compound & case & functional & remark & result \\
\hline
low-density non-crystalline InGaZnO$_{4}$ (mass density 5.24 g/cm³) & In atom (bonded to 4 O and 1 H; to 6 O without the defect; 1.93 Å from the defect) at an O vacancy holding two H (charge 0; as two H on metals; the missing O was bonded to 2 In and 2 Zn; nearest metals Zn at 2.1 Å, In at 2.2 Å, Zn at 2.6 Å, In at 3.2 Å and Ga at 3.4 Å) & HSE06 on r2SCAN geometries & such values missed their lab check, which had only other elements; a learned potential made the glass; includes a lasting rearrangement of the glass; the sign means little, as η is near 1 & ¹¹⁵In quadrupolar coupling constant C_Q -203 MHz \\
amorphous phase of In-Ga-Zn-O with 3:1:1 cation stoichiometry & In atom (with a share of the trapped electrons; neighbours O at 2.16, 2.20, 2.25 and 2.27 Å; nearest metal In at 2.78 Å; 1.99 Å from the defect) at an O vacancy holding one H (charge -1; as H on metal; the missing O was bonded to 3 In; nearest metals In at 1.8 Å, In at 2.0 Å, In at 2.5 Å, Zn at 2.6 Å and In at 3.6 Å) & r²SCAN & such values missed their lab check, which had only other elements; a learned potential made the glass; metals trap two of the electrons, and in HSE06 such forms are almost never as stable as charge +1 & ¹¹⁵In quadrupolar coupling constant C_Q -170 MHz; η (EFG) 0.77 \\
amorphous phase of In-Ga-Zn-O with 2:3:1 cation stoichiometry & In atom (bonded to 5 O at 2.13 to 2.19 Å), sample 2, generated by quenching, no defect introduced & HSE06 on r2SCAN geometries & such values missed their lab check, which had only other elements; a learned potential made the glass & ¹¹⁵In quadrupolar coupling constant C_Q 213 MHz \\
amorphous phase of In-Ga-Zn-O with 4:1:1 cation stoichiometry & In atom (bonded to 5 O; 3.08 Å from the defect) at an O vacancy (charge +2; the missing O was bonded to 3 In and 1 Ga; nearest metals In at 2.2 Å, In at 2.3 Å, In at 2.4 Å, Ga at 2.4 Å and In at 3.1 Å) & HSE06 on r2SCAN geometries & such values missed their lab check, which had only other elements; a learned potential made the glass; the sign means little, as η is near 1 & ¹¹⁵In quadrupolar coupling constant C_Q 123 MHz \\